DFT results

When zinc at the niobium position in A15 triniobium aluminide (1 in every 24 substituted) is calculated with PET-OMat-S (machine-learned potential), the substitution energy is 0.15 eV.

We ran r2SCAN+D3(BJ)+SOC on cadmium at the gallium position in orthorhombic Mg$_{6}$ZnGa [Amm2] (1 in every 8 substituted) (remark: doubtful: it includes the strain energy of another functional's geometry) and found that its substitution energy is -0.05 eV.

When rhenium at the germanium position in A15 Mo$_{3}$Ge [Pm-3n] (1 in every 8 substituted) is calculated with GGA-PBEsol, the substitution energy is 1.47 eV.

When chromium at the vanadium position (6-fold site) in rhombohedral Ta$_{4}$V$_{9}$ [R-3m] (1 in every 36 substituted) is calculated with GGA-PBEsol, the substitution energy is -0.15 eV.

When mercury at the gallium position (site 2 of 2) in tetragonal In$_{2}$Ga$_{3}$AlAs$_{6}$ [P-4m2] (1 in every 6 substituted) is calculated with GGA-PBEsol, the substitution energy is 1.30 eV.

We ran optB86b-vdW on gallium at the magnesium position (site 1 of 2) in β-magnesium molybdate (1 in every 8 substituted) (remark: doubtful: it includes the strain energy of another functional's geometry) and found that its substitution energy is 4.10 eV.

When Ru substituting for Nb (6-fold site) in Ba5Nb4O15 [P-3m1] (1 in 4) is calculated with r²SCAN, the substitution energy is 6.86 eV.

When Cr substituting for Al in beta1-Cu3Al [Fm-3m] (1 in 8) is calculated with PET-OMat-S (machine-learned potential), the substitution energy is 1.77 eV.

We ran LDA on antimony at the tin position (site 3 of 3) in triclinic Sn$_{3}$Ge$_{4}$ [P-1] (1 in every 12 substituted) (remark: doubtful: it includes the strain energy of another functional's geometry) and found that its substitution energy is 0.58 eV.

When phosphorus at the tellurium position in monoclinic K$_{2}$PtTe$_{2}$ [C2/m] (1 in every 14 substituted) is calculated with r²SCAN, the substitution energy is 1.22 eV.

When Bi substituting for Se (4-fold site) in Cr4TiSe8 [P-3m1] (1 in 16) is calculated with HSE06, the substitution energy is 1.85 eV.

When lead at the tin position in tetragonal strontium orthostannate (Sr$_{2}$SnO$_{4}$) [P4$_{2}$/ncm] (1 in every 4 substituted) is calculated with MS-B86bl (remark: doubtful: it includes the strain energy of another functional's geometry), the substitution energy is 2.99 eV.

When Al substituting for In in wurtzite InAs [P63mc] (1 in 18) is calculated with SOGGA (remark: doubtful: it includes the strain energy of another functional's geometry), the substitution energy is -0.32 eV.

When indium at the tin position in trigonal Ca$_{3}$ZnAl$_{3}$Sn$_{2}$ [P31m] (1 in every 12 substituted) is calculated with HSE06, the substitution energy is 0.44 eV.

When Y substituting for In in D019 Ti3In [P63/mmc] (1 in 6) is calculated with HSE06 (remark: doubtful: it includes the strain energy of another functional's geometry), the substitution energy is 2.28 eV.

When arsenic at the sulfur position (site 3 of 3) in trigonal ZrSn$_{2}$S$_{3}$Se$_{3}$ [P3m1] (1 in every 12 substituted) is calculated with r2SCAN-L (remark: doubtful: it includes the strain energy of another functional's geometry), the substitution energy is 1.86 eV.

When nickel at the iridium position in hexagonal Mg$_{4}$IrPtSn$_{2}$ [P-6m2] (1 in every 4 substituted) is calculated with LDA (remark: doubtful: it includes the strain energy of another functional's geometry), the substitution energy is 0.84 eV.

We ran r²SCAN on magnesium at the gallium position (site 1 of 4) in rhombohedral Ga$_{4}$PSb$_{3}$ [R3m] (1 in every 16 substituted) and found that its substitution energy is 0.42 eV.

When nickel at the iridium position (site 3 of 4) in monoclinic V$_{2}$IrCoGe$_{2}$ [Pm] (1 in every 8 substituted) is calculated with HSE06 (remark: doubtful: it includes the strain energy of another functional's geometry), the substitution energy is 1.52 eV.

When niobium at the zirconium position (site 2 of 3) in trigonal Zr$_{3}$W$_{3}$Al$_{2}$C$_{4}$ [P3m1] (1 in every 12 substituted) is calculated with HSE06 (remark: doubtful: it includes the strain energy of another functional's geometry), the substitution energy is 0.35 eV.

When In substituting for Cu in SrCu3O4 [Pm-3n] (1 in 12) is calculated with r2SCAN+SOC, the substitution energy is -1.34 eV.

When arsenic at the niobium position in double perovskite strontium aluminum niobate (1 in every 4 substituted) is calculated with r2SCAN+D3(BJ)-ATM (remark: doubtful: it includes the strain energy of another functional's geometry), the substitution energy is 5.98 eV.

When arsenic at the tin position (site 3 of 4) in monoclinic NiAuSn$_{6}$ [C2/m] (1 in every 24 substituted) is calculated with HSE06 (remark: doubtful: it includes the strain energy of another functional's geometry), the substitution energy is -0.09 eV.

We ran optB88-vdW on bismuth at the niobium position in monoclinic Ba$_{2}$LaNbO$_{6}$ [C2/m] (1 in every 4 substituted) (remark: doubtful: it includes the strain energy of another functional's geometry) and found that its substitution energy is 7.79 eV.

We ran PET-MAD-S 1.6 (machine-learned potential) on Si substituting for Ge in WGe2 [I4/mmm] (1 in 18) and found that its substitution energy is -0.51 eV.

When Te substituting for Bi in RbMgBi [P4/nmm] (1 in 8) is calculated with PET-OMAD-S (machine-learned potential), the substitution energy is -0.99 eV.

We ran WC on lead at the bismuth position in triclinic MnBiNbO$_{5}$ [P1] (1 in every 4 substituted) (remark: doubtful: it includes the strain energy of another functional's geometry) and found that its substitution energy is -0.63 eV.

We ran LDA on Zn substituting for Cu in Hf4CuGaC2 [P-6m2] (1 in 4) (remark: doubtful: it includes the strain energy of another functional's geometry) and found that its substitution energy is -0.33 eV.

When molybdenum at the cobalt position in Heusler Co$_{2}$MnGa [Fm-3m] (1 in every 16 substituted) is calculated with PET-OMat-S (machine-learned potential), the substitution energy is 1.14 eV.

When manganese at the cobalt position in tetragonal CaCoSi [P4/nmm] (1 in every 8 substituted) is calculated with PET-OMat-S (machine-learned potential), the substitution energy is 0.37 eV.

When gallium at the zinc position (site 1 of 2) in orthorhombic Sn$_{3}$ZnO$_{4}$ [Amm2] (1 in every 4 substituted) is calculated with r2SCAN+D3(BJ), the substitution energy is 0.08 eV.

When nickel at the gold position in tetragonal Au$_{2}$AgIn$_{2}$Sn [P-4m2] (1 in every 8 substituted) is calculated with GGA-PBEsol, the substitution energy is 0.25 eV.